Calculated properties

Compound & Case & Theory & Remark & Result \\
\hline
H$_{3}$PO$_{4}$-mediated Si–N bond cleavage in the SiF$_{3}$-NHSi(NH$_{2}$)$_{3}$ cluster model of SiN_x in water & associative pathway, 3 additional explicit waters, etchant concentration 1 mol/L & ωB97M-V/SMD//B3LYP-D4 & this method missed its lab check & electronic energy change on forming the reactant complex from the isolated reactants -71.9 kJ/mol; electronic energy change from the separated reactants to the first transition state (forming the Si-O bond) -73.4 kJ/mol; electronic energy of formation of the first intermediate (adduct) from the isolated reactants -120.0 kJ/mol; ΔE(TS2, 2 H transfers) relative to separated reactants -76.5 kJ/mol; electronic energy of the second reaction intermediate (adduct) measured from the reactants at infinite separation -111.9 kJ/mol; electronic energy of TS3 (Si-N bond cleavage) relative to the separated reactants -90.9 kJ/mol \\
bare m-HfO$_{2}$(-111) surface & one impact of a neutral 25 eV Br atom, normally incident, aim offset 0.1 Å from the highest Hf atom, line passing O (at the top) at 1.69 Å and Hf (0.9 Å below the top) at 0.10 Å, slab 0 K & PBEsol molecular dynamics & not checked against measurements; one trajectory, not a mean & no. of slab bonds still broken at the end 0.00 \\